wurtzite GaN in P63mc, Ge on Ga's site next to a vacancy of N, net spin 1 μB at charge +1 and 0 μB at charge 0 / DD-r²SCAN (remark: such values missed their lab check) / lattice relaxation energy in charge state +1, starting from the relaxed structure of charge state 0: 0.61 eV / Huang-Rhys parameter for charge state +1, from the relaxed geometry of charge state 0: 17 / effective vibrational quantum ħΩ at charge +1 along the generalized coordinate Q between charge states +1 and 0: 29 meV / lattice relaxation energy in charge state 0, starting from the relaxed structure of charge state +1: 0.61 eV / Huang-Rhys parameter for charge state 0, from the relaxed geometry of charge state +1: 17 / effective vibrational quantum ħΩ at charge 0 along the generalized coordinate Q between charge states +1 and 0: 30 meV
alpha-Al2O3 in R-3c, Si on Al's site next to interstitial H, net spin 1 μB at charge -1 and 0 μB at charge -2, in a metastable form at charge -1 / HSE06 (remark: it has rearranged away from the named sites; such values missed their lab check) / lattice relaxation energy in charge state -1, starting from the relaxed structure of charge state -2: 2.14 eV / Huang-Rhys parameter for charge state -1, from the relaxed geometry of charge state -2: 35 / effective vibrational quantum ħΩ at charge -1 along the generalized coordinate Q between charge states -1 and -2: 57 meV / lattice relaxation energy in charge state -2, starting from the relaxed structure of charge state -1: 2.08 eV / Huang-Rhys parameter for charge state -2, from the relaxed geometry of charge state -1: 31 / effective vibrational quantum ħΩ at charge -2 along the generalized coordinate Q between charge states -1 and -2: 63 meV
2H-aluminum nitride, Ir on the Al site (IrAl), μ$_{tot}$(q = -3) = 1 μB, μ$_{tot}$(q = -4) = 0 μB / HSE06 (remark: an unsure charge correction; such values missed their lab check) / lattice relaxation energy in charge state -3, starting from the relaxed structure of charge state -4: 0.81 eV / Huang-Rhys parameter for charge state -3, from the relaxed geometry of charge state -4: 42 / effective vibrational quantum ħΩ at charge -3 along the generalized coordinate Q between charge states -3 and -4: 15 meV / lattice relaxation energy in charge state -4, starting from the relaxed structure of charge state -3: 0.91 eV / Huang-Rhys parameter for charge state -4, from the relaxed geometry of charge state -3: 37 / effective vibrational quantum ħΩ at charge -4 along the generalized coordinate Q between charge states -3 and -4: 20 meV
quartz (silicon dioxide) in P3$_{2}$21, C–Li defect pair (C$_\text{O}$–Li$_\text{i}$), total spin moment of 1 μB in the +2 charge state and 2 μB in the +1 charge state, with a metastable structure in the +1 charge state / r2SCAN (remark: one charge is never the lowest (negative U); the pair isn't bound at some charges; from an extrapolated curve; such values missed their lab check) / lattice relaxation energy in charge state +1, starting from the relaxed structure of charge state +2: 3.21 eV
beta-Ga2O3 in C2/m, C on O's site next to interstitial H, on the O site with 3 Ga neighbours at a mean 1.91 Å, net spin 1 μB at charge 0 and 0 μB at charge -1 / HISS (remark: one charge is never the lowest (negative U); such values missed their lab check) / lattice relaxation energy in charge state 0, starting from the relaxed structure of charge state -1: 1.23 eV / Huang-Rhys parameter for charge state 0, from the relaxed geometry of charge state -1: 29 / effective vibrational quantum ħΩ at charge 0 along the generalized coordinate Q between charge states 0 and -1: 37 meV / lattice relaxation energy in charge state -1, starting from the relaxed structure of charge state 0: 1.29 eV / Huang-Rhys parameter for charge state -1, from the relaxed geometry of charge state 0: 29 / effective vibrational quantum ħΩ at charge -1 along the generalized coordinate Q between charge states 0 and -1: 39 meV
4H-silicon carbide, C–F defect pair (CSi–FC), Si_h–C_k site pair, total magnetization 1 μ_B (q = 0) and 0 μ_B (q = -1) / DD-r²SCAN (remark: such values missed their lab check) / lattice relaxation energy in charge state 0, starting from the relaxed structure of charge state -1: 0.75 eV / Huang-Rhys parameter for charge state 0, from the relaxed geometry of charge state -1: 12 / effective vibrational quantum ħΩ at charge 0 along the generalized coordinate Q between charge states 0 and -1: 60 meV / lattice relaxation energy in charge state -1, starting from the relaxed structure of charge state 0: 0.42 eV / Huang-Rhys parameter for charge state -1, from the relaxed geometry of charge state 0: 7.5 / effective vibrational quantum ħΩ at charge -1 along the generalized coordinate Q between charge states 0 and -1: 49 meV
diamond cubic Si in Fd-3m, Sn on Si's site next to interstitial C, net spin 1 μB at charge +1 and 0 μB at charge 0 / HSE06 (remark: such values missed their lab check) / lattice relaxation energy in charge state +1, starting from the relaxed structure of charge state 0: 0.10 eV / Huang-Rhys parameter for charge state +1, from the relaxed geometry of charge state 0: 3.6 / effective vibrational quantum ħΩ at charge +1 along the generalized coordinate Q between charge states +1 and 0: 29 meV / lattice relaxation energy in charge state 0, starting from the relaxed structure of charge state +1: 0.11 eV / Huang-Rhys parameter for charge state 0, from the relaxed geometry of charge state +1: 3.7 / effective vibrational quantum ħΩ at charge 0 along the generalized coordinate Q between charge states +1 and 0: 29 meV